Y2H2SeS3 (Pm, monoclinic), -1.5% uniaxial strain along [010] by r²SCAN -> calculated E_gap 2.24 eV
TlGeI3 (R-3) by HISS -> calculated E_gap 3.46 eV
Ga5P2As2Sb (R3m) by r2SCANh -> calculated E_gap 0.66 eV
Ti5VCN5 (P3m1) by HSE03 -> calculated E_gap 0.00 eV
W2Mo2Si5Ge3 (I4mm, tetragonal) by rMS-RPBEl -> calculated E_gap 0.00 eV
ZrMo2Te6 (P-31m, trigonal) by HISS -> calculated E_gap 0.00 eV
WAlO4 (C2/m, monoclinic) by HSE -> calculated E_gap 2.34 eV
α-cristobalite GeO2 (P41212, tetragonal), +2.25% uniaxial strain along [100], other dimensions held by optB86b-vdW -> calculated E_gap 3.50 eV; vs observed: unstrained GeO2 (rutile, P42/mnm): band gap 4.68 eV
Nb4InAlC2 (P-6m2, hexagonal) by HISS -> calculated E_gap 0.00 eV
fluorite-type CrO2 by PBE0 -> calculated E_gap 2.15 eV
RbCdInBr6 (P312, trigonal) by r²SCAN -> calculated E_gap 3.24 eV
CaGa2S4 (Cccm) by HSE -> calculated E_gap 3.82 eV; vs observed: CaGa2S4 (orthorhombic, Fddd): band gap 4.2 eV
Zr2MoC2N (P-3m1) by HSE -> calculated E_gap 0.00 eV
ZnHg3Se2STe (Pm, monoclinic) by r²SCAN -> calculated E_gap 0.00 eV
MnCo2Ga3 (P4/mmm) by rVV10 -> calculated E_gap 0.00 eV
Tl2ICl (Amm2, orthorhombic), -0.5% biaxial strain in the (001) plane by rVV10 -> calculated E_gap 1.42 eV
Sc3N2 (P-3m1, trigonal), +1% biaxial strain in the (0001) plane by HSE -> calculated E_gap 0.00 eV
MgCu2GeSe4 (I-42m, tetragonal), +3% uniaxial strain along [001] by rSCAN -> calculated E_gap 0.36 eV
CsHg2GaSe4 (I222, orthorhombic) by r2SCANh -> calculated E_gap 2.29 eV
AgRhSe2 (R3m, rhombohedral) by HSE -> calculated E_gap 1.03 eV
scheelite SrWO4 (I41/a) by HSE -> calculated E_gap 5.95 eV
Mo2InC (R3m, rhombohedral) by r2SCAN+SOC -> calculated E_gap 0.00 eV
Cs4Pt2S2TeSe (Cm), at 8 GPa by DD-PBE0 -> calculated E_gap 2.07 eV
TiSi3C4 (P3m1, trigonal), at 7.5 GPa by DD-RSH-CAM -> calculated E_gap 1.74 eV
In2PSb (I-42d) by DFT-LDA (remark: doubtful: the gap is so narrow that the bands may be crossed or inverted) -> calculated E_gap 0.02 eV
TiAuGa (F-43m) by evGW@r2SCAN -> calculated E_gap 0.81 eV
YAl3C3 (P63/mmc) by evGW@r2SCAN -> calculated E_gap 0.60 eV
PtAu (R-3m, rhombohedral) by HSE -> calculated E_gap 0.00 eV; vs observed: Au0.5Pt0.5 (alloy): band gap 0 eV (metallic, no gap)
Sc2Se3 (C2/m) by GGA-PBEsol -> calculated E_gap 0.36 eV; vs observed: Sc2Se3 (Fddd): band gap 2.13 eV
RhAl3S6 (R-3, rhombohedral), +1.6% uniaxial strain along [0001], other dimensions held by r2SCAN+SOC -> calculated E_gap 1.27 eV
CdZrF6 (Fm-3m, cubic) by GGA-PBEsol -> calculated E_gap 6.04 eV
YTeF (C2/m) by GGA-PBEsol -> calculated E_gap 0.24 eV